First-principles data

thermal-mode ALD Rh on Rh(111) (precursor: Rh(2,4-pentanedionate)(CO)<sub>2</sub>, co-reactant: H<sub>2</sub>O<sub>2</sub>), doses: 10 Pa for 2 s then 100 Pa for 10 s, with 5 s purges, acac: acetylacetonate by a mean-field microkinetic model on r2SCAN+rVV10//rev-vdW-DF2 (worse than guessing on published processes) (remark: this model missed its lab check; the model has no sink for the precursor's carbon, so any that stays limits growth; saturation is unsure, as dense layers rebuild the surface; the slab's lower magnetic state isn't used; self-limited growth, with solid C favoured) → net growth per cycle of rhodium at a deposition temperature of 200 °C 1.7 atoms/nm²